First-principles data

Within DFT-r2SCAN, C15 HfW2 [Fd-3m] is found to have a density of states within about 0.2 eV of the Fermi level of 0.392 states/eV per atom.
InAuLa [P-62m, hexagonal] (on the lattice of GdAuIn) was studied in WC, where its density of states within about 0.2 eV of the Fermi level equals 0.408 states/eV per atom.
Within DFT-PBE, AlAg [P3m1, trigonal] (on the lattice of CoAl) is found to have a density of states within about 0.2 eV of the Fermi level of 0.232 states/eV per atom and a mean Fermi velocity of 7.391 10⁵ m/s.
ZnPdTi₂ [P4/mmm, tetragonal] (-3% biaxial strain in the (001) plane, other dimensions held) was studied in DFT-PBEsol, where its density of states within about 0.2 eV of the Fermi level equals 0.961 states/eV per atom, its mean Fermi velocity equals 2.784 10⁵ m/s, its energy relative to the unstrained cell equals 28.31 meV/atom and its mean in-plane stress, positive in tension equals -10.81 GPa.